First-principles data

Crystal, System, Method, Remark, "Average adsorption energy per N atom relative to NH3(g) − 3/2 H2(g), negative if exothermic [eV]"
a layer of atomic N on the stepped Ir(211) surface, 9.6 N atoms/nm², r2SCAN+rVV10 on rescaled rev-vdW-DF2 geometries, "the same calculation in rev-vdW-DF2 missed its lab check on pure metals; metastable, as a structure with two adatoms bonded lies lower", 1.18
layer of atomic N on the Mo/Si-terminated tetragonal MoSi2(110) surface, N coverage of 9.3 atoms/nm², r2SCAN+rVV10 on rescaled rev-vdW-DF2 geometries, "the same calculation in rev-vdW-DF2 missed its lab check on pure metals; the layer reconstructs the surface, and other reconstructions may be lower; metastable, as a structure with another adatom moved lies lower", 0.28
atomic N overlayer on CoSi(100) with mixed Co/Si termination, N coverage of 5.1 atoms/nm², rev-vdW-DF2, "this method missed its lab check on pure metals; the clean slab may be magnetic; metastable, as a structure with two adatoms bonded lies lower", 0.94